Simulation summary

At the r²SCAN+SOC level, C₁₄H₁₆N₈O₄Pt (P-1, #2) shows a spin splitting of the valence band of 0.00 meV, a valence-band spin-splitting coefficient α of 0.00 eV Å, an energy separation of the spin-split conduction bands of 0.00 meV and a spin-splitting strength α in the conduction band of 0.00 eV Å.

At the r²SCAN+U level, Cr1 H1 O5 P1 (P-1, #2) shows a principal EFG component V_zz at the H site of 3.51 ×10²¹ V/m², a η_Q(H) of 0.11, a size of the H NMR quadrupolar coupling C_Q of 0.242 MHz, a frequency of the uppermost H NQR line of 0.189 MHz, a principal EFG component V_zz at the P site of -1.37 ×10²¹ V/m² and a η_Q(P) of 0.63.

According to r²SCAN+rVV10, NaLaTeS (R-3m) has a principal EFG component V_zz at the Na site of 0.172 ×10²¹ V/m², a η_Q(Na) of 0.00, a size of the Na NMR quadrupolar coupling C_Q of 0.433 MHz, a frequency of the uppermost Na NQR line of 0.217 MHz, a principal EFG component V_zz at the La site of 1.82 ×10²¹ V/m² and a η_Q(La) of 0.00.

According to r²SCAN+rVV10, Y6InGe2Se3 (C2/m) has an unscreened Drude plasma energy of 2.08 eV, a minimum unscreened ħω_p over polarizations of 1.60 eV, a lowest-energy plasmon of 15.39 eV, a fraction of incident sunlight absorbed by an opaque specimen of 57 %, a visible light transmission (VLT) through a 10 nm film of 42 % and a width of the energy range where the principal components of Re ε differ in sign of 0.00 eV.

According to r2SCAN, Cu3 Y1 (Pmmn, #59) has a Re ε_r at 633 nm wavelength of -12 and an absorptive part ε_2 of the complex permittivity for 633 nm light of 11.

According to r2SCAN, CaGa2O4 (P21/c) has an average partial charge on calcium by Bader partitioning of 1.64 e, an average partial charge on gallium by Bader partitioning of 1.91 e and an average partial charge on oxygen by Bader partitioning of -1.36 e.

At the r2SCAN level, Al1 Ge1 Sm1 (I4₁md, #109) shows a size of the Ge NMR quadrupolar coupling C_Q of 8.80 MHz and a frequency of the uppermost Ge NQR line of 1.45 MHz.

At the r²SCAN+rVV10 level, Ba6 Br2 I1 N3 (P-3m1, #164) shows a d_NN(Ba–N) of 2.79 Å, a d_NN(Ba–Br) of 3.43 Å and a d_NN(Ba–I) of 3.62 Å.